Computed values

monoclinic manganese(III) hydrogen pyrophosphate (MnHP2O7) in P21/c, (001) surface plane, Mn termination above HO4, from the bulk band edges
functional: HSE06 hybrid DFT
E_vac − E_VBM: 9.20 eV

wurtzite GaN in P63mc, Cd on Ga's site next to Mg on Ga's site
functional: HSE06 hybrid DFT
remark: shallow levels aren't counted
upper limit of the stable charge-state range: 0 e
most negative stable charge state: -2 e

tetragonal Cd2GeSiP4 in I-4
functional: r2SCAN meta-GGA
minimum silicon–phosphorus bond distance d_min: 2.26 Å
minimum germanium–phosphorus bond distance d_min: 2.34 Å
minimum cadmium–phosphorus bond distance d_min: 2.56 Å

6H-ZnS in P63mc, (10-10) surface, ending in half a plane of ZnS over ZnS
functional: r2SCAN meta-GGA
energy of occupied surface states above the valence band maximum: 1.04 eV
energy separation of unfilled surface states below the conduction-band bottom: 0.43 eV
mean in-plane tensile surface stress: -0.3 N/m

powellite (calcium molybdate), Ca on the Mo site (Ca_Mo)
functional: HSE06 hybrid DFT
trap level Et − Ev (1+/0): 2.00 eV
trap depth Ec − Et (1+/0): 3.06 eV
trap level Et − Ev (0/1-): 2.21 eV
trap depth Ec − Et (0/1-): 2.85 eV
trap level Et − Ev (1-/2-): 2.66 eV
trap depth Ec − Et (1-/2-): 2.40 eV

orthorhombic MgZn2S3 in Cmc21, (010) surface plane, MgZn2S3 termination above MgZn2S3
functional: r2SCAN meta-GGA
vertical relaxation of surface sulfur (negative towards the centre of the slab): 0.13 Å
vertical relaxation of surface magnesium (negative towards the centre of the slab): -0.41 Å
vertical relaxation of surface zinc (negative towards the centre of the slab): -0.54 Å

orthorhombic Ba5Si2N6 in P212121, N interstitial (N_i)
functional: r2SCAN with HSE06 band edges
no. of unpaired electrons for defect charge +2: 1
no. of unpaired electrons for defect charge +1: 2
no. of unpaired electrons for defect charge 0: 1
no. of unpaired electrons for defect charge -1: 0.00
no. of unpaired electrons for defect charge -3: 0.00

hexagonal molybdenum sulfide selenide (MoSeS) in P-6m2, S on the Mo site (S_Mo), 1d position, fractional coordinates 1/3, 2/3, 0.5, growth conditions that best promote this defect
functional: r2SCAN+rVV10 with HSE06 band edges
E_f(q = +1, EF = E_VBM): 3.39 eV
E_f(q = 0, EF = E_VBM): 3.68 eV
E_f(q = -1, EF = E_VBM): 4.57 eV
E_f(q = -2, EF = E_VBM): 5.85 eV